Computed values

According to r²SCAN, a Sc atom occupying a Hf lattice site in hafnium disilicide [C2/c, #15] (1 in every 10 substituted) has an electronic density of states near the Fermi level (within about 0.4 eV) of 0.209 states/eV per atom. According to MACE-MPA-0 (machine-learned potential), HfSc2Ca3As6 [C2/m, #12] has a lowest optical phonon frequency at Γ (imaginary shown as negative) of 81.18 cm^-1. At the HSE12s level, the (010) surface of Cs2ZnSi [Cmcm] (15.5 Å film) shows a theoretical E_g of 0.00 eV. According to r2SCAN+D4, the (10-10) facet of ZnAg2La [R-3m, #166] (film thickness 7.9 Å) (remark: doubtful: the cells may differ in a second way, such as a distortion that only some of them made, so their differences needn't come from the stated change) has an E_vac − E_F of 3.28 eV. At the mBEEF level, a neutral In vacancy (11-fold site) in In9Zr2 [P-3, #147] (In-rich case, periodic cell with 33 atoms) (remark: doubtful: it includes the strain energy of another functional's geometry) shows an E_f of 0.45 eV. According to r²SCAN, the (10-10) facet of C14 LuMg2 [P63/mmc, #194] (film thickness 5.1 Å) has a surface energy γ of 1.00 J m⁻². According to rev-vdW-DF2, a neutral Ba vacancy (9-fold site) in Ba3Ti2O6 [I4/mmm] (44-atom cell, from the pure elements) (remark: doubtful: it includes the strain energy of another functional's geometry) has an E_f of 1.97 eV. At the PET-OMAD-S (machine-learned potential) level, ZnSr2Ba [P4mm, #99] shows a bulk modulus B_0 of 15 GPa. According to HSE06, a neutral P-on-As antisite (site 2 of 3) in GaAl4P2As3 [R3m] (70-atom cell) has a theoretical largest energy gap near the Fermi level of 1.895 eV and a theoretical energy of the lowest unoccupied state relative to the highest occupied state of 1.895 eV. According to CHGNet 0.3.0 (machine-learned potential), the (11-20) facet of hafnium(III) nitride [P63/mmc, #194] (film thickness 7.9 Å) has a surface energy γ of 1.11 J m⁻². At the SevenNet-l3i5+D3(BJ) (machine-learned potential) level, SnGeSe2S2 [P1, #1] shows an E_form of -0.33 eV atom⁻¹. According to N12, Co2MoTi3 [P4/mmm, #123] has a theoretical E_g of 0.00 eV.